When Ru4Rh5 (I4/mmm) is calculated with r2SCAN, the theoretical density is 12.43 g/cc, the E_hull (compound itself excluded from the hull) is 24 meV/atom, the atomization energy per atom is 5.80 eV atom⁻¹ and the density of states at the Fermi level is 0.90 per eV per atom.
We ran r2SCAN on lithium calcium platinum oxide (LiCa7Pt24O48) (Cmmm) and found that its theoretical density is 10.12 g/cc, its E_hull (compound itself excluded from the hull) is -4 meV/atom, its atomization energy per atom is 4.81 eV atom⁻¹ and its density of states at the Fermi level is 0.07 per eV per atom.
We ran r2SCAN on Zn3N2 (Ia-3) (no spin) and found that its theoretical density is 6.49 g/cc and its atomization energy per atom is 2.83 eV atom⁻¹. When Zn3N2 (cubic, Ia-3) is measured, the density is 6.4 g/cm³ (calculated from unit cell).
When MnPd3Pt4 intermetallic (I4/mmm) is calculated with r2SCAN, the theoretical density is 15.97 g/cc, the E_hull (compound itself excluded from the hull) is 7 meV/atom, the atomization energy per atom is 5.05 eV atom⁻¹ and the density of states at the Fermi level is 0.97 per eV per atom.
When lithium technetium nitride (Li3TcN3) (P21/c) is calculated with r2SCAN, the theoretical density is 3.34 g/cc, the E_hull (compound itself excluded from the hull) is 92 meV/atom and the atomization energy per atom is 4.20 eV atom⁻¹.
We ran r2SCAN on O6SiSrTe (P312) and found that its theoretical density is 4.88 g/cc, its E_hull (compound itself excluded from the hull) is 9 meV/atom and its atomization energy per atom is 5.17 eV atom⁻¹.
When AgAlSnS4 (I-4) is calculated with r2SCAN, the theoretical density is 3.75 g/cc, the E_hull (compound itself excluded from the hull) is 28 meV/atom and the atomization energy per atom is 3.78 eV atom⁻¹.
We ran r2SCAN+rVV10 on dolomite-type SrSn(BO3)2 (R-3) and found that its theoretical density is 4.56 g/cc, its E_hull (compound itself excluded from the hull) is -12 meV/atom and its atomization energy per atom is 6.15 eV atom⁻¹.